First-principles data

orthorhombic B1 Fe2 Ta1 in Cmcm
functional: DFT-r2SCAN
tantalum 5d density of states at the Fermi energy per eV per tantalum atom: 0.44
iron 3d density of states at the Fermi energy per eV per iron atom: 0.76
boron 2p density of states at the Fermi energy per eV per boron atom: 0.12

tetragonal Ir3 Sc2 Ti1 in P4/mmm
functional: DFT-r2SCAN
scandium 3d density of states at the Fermi energy per eV per scandium atom: 0.24
titanium 3d density of states at the Fermi energy per eV per titanium atom: 0.73
iridium 5d density of states at the Fermi energy per eV per iridium atom: 0.28

tetragonal Fe2 Sb1 in P4/nmm
functional: DFT-r2SCAN
iron 3d density of states at the Fermi energy per eV per iron atom: 0.38
antimony 5s density of states at the Fermi energy per eV per antimony atom: 0.031
antimony 5p density of states at the Fermi energy per eV per antimony atom: 0.32

Co2NiPd6 in Fmmm
functional: DFT-r2SCAN
cobalt 3d density of states at the Fermi energy per eV per cobalt atom: 1.13
nickel 3d density of states at the Fermi energy per eV per nickel atom: 1.49
palladium 4d density of states at the Fermi energy per eV per palladium atom: 0.44